crystal  symmetry  functional  formation energy from the elements [eV per atom]
Ge2Sn2SSe3  Pmm2  PBEsol  -0.34